Simulation summary

crystal, space group, case, expt., method, result
PbVO4, I41/amd, -, -, HSE06, calculated bandgap energy 0.00 eV
AcRuGe, "P4/nmm, no. 129", -, -, r2SCAN, "minimum over directions of the r2SCAN phonon-limited resistivity ρ at 300 K 40.76 μΩ cm; resistivity anisotropy ρ_max/ρ_min (r2SCAN) 1.4; phonon-limited resistivity at 77 K from the Ziman formula (r2SCAN) 10.10 μΩ cm; temperature coefficient of the phonon-limited resistivity at 300 K in r2SCAN 0.35 % per K; τ_Drude (300 K, r2SCAN) 7.3 fs; plasma energy ħω_p (r2SCAN) 3.65 eV"
RbGeBr3, R3m, start: r²SCAN, RbGeBr3 (perovskite): band gap = 2.74 eV, GW (G₀W₀@r²SCAN), calculated bandgap energy 1.85 eV
Li3GaAs2, "Cmce, no. 64", -, -, r2SCAN, mass per unit volume 3.68 g/cm^3; energy above the lowest-energy combination of other phases -34 meV per atom; atomization energy per atom 2.95 eV/atom
Th2NiC2, "I4/mmm, no. 139", -, -, r2SCAN, E_form -0.46 eV/atom
RbInH4, "F-43m, no. 216", -, -, r2SCAN, calculated smallest direct gap 4.87 eV
CaLa3H2, R-3m, -, -, r2SCAN, atomic volume 25.6 Å³ per atom
Na2WO4, "C2/c, no. 15", -, "Na2WO4 (cubic, Fd-3m): formation enthalpy = -1547 kJ/mol (298 K)", r²SCAN+rVV10, E_form -2.33 eV/atom
InGeTe, "P-3m1, no. 164", -, -, r²SCAN+rVV10, net spin moment 0.00 Bohr magnetons per atom
LaMg3NiIn, "Cmcm, no. 63", -, -, r2SCAN, E_form -0.27 eV/atom
Li8AlN, "P3m1, no. 156", -, -, r2SCAN, E_form -0.30 eV/atom
LiBiS2, "I41/amd, no. 141", -, -, r2SCAN, E_form -0.84 eV/atom
ThAlGeSi, "Cmcm, no. 63", -, -, "PET-OMat, Reuss's bound at 300 K (on a structure that the potential relaxed and DFT didn't)", Reuss bulk modulus at 300 K from a machine-learning interatomic potential 75 GPa
RhIr3Al4, "P4/mmm, no. 123", -, -, r2SCAN, net spin moment 0.00 Bohr magnetons per atom
Ce2N2Se, "P-3m1, no. 164", -, -, r2SCAN, net spin moment 0.00 Bohr magnetons per atom
Li2GePo3, "Cmc21, no. 36", -, -, HSE06, calculated bandgap energy 1.06 eV
Ba3Ge2N2, "P21/m, no. 11", -, -, r²SCAN+rVV10, net spin moment 0.00 Bohr magnetons per atom
Ni3Be2Si2, "Pn-3m, no. 224", -, -, "a learned potential, on a structure that the potential relaxed and DFT didn't", "volume after relaxation with a machine-learning interatomic potential instead of DFT 10.74 Å³ per atom; MLFF formation energy E_form of the MLFF-optimised structure without DFT re-optimisation -0.377 eV/atom; MLP-predicted formation energy with respect to competing phases for a structure relaxed by the MLP only, without DFT 85 meV per atom"
Th3P4-type Th3As4, -, temperature: 600, -, r2SCAN, lattice thermal conductivity along [001] at 600 K obtained by solving the BTE with r2SCAN force constants 1.65 W/mK
CsNa2PS4, "Pmn21, no. 31", -, -, r2SCAN, ion-clamped dielectric constant 3.66
ScBi3, "R-3m, no. 166", -, -, HSE06 with spin-orbit coupling, SOC-included electronic gap at the HSE06 level 0.00 eV
Zn2PCl, "Pna21, no. 33", wavelength: 1550, -, "crystal optics for second-harmonic generation (r²SCAN's bands, shifted to HSE06's gap)", optical anisotropy Δn (1550 nm) 0.022; shortest phase-matching SHG output wavelength 1174 nm
PbI2, Pnma, -, "PbI2 (2H, P-3m1): electronic permittivity = 6.1 (in the basal plane)", r2SCAN, ion-clamped dielectric constant 6.85
NaIn(OH)4, P1, -, -, PBEsol, E_form -1.32 eV/atom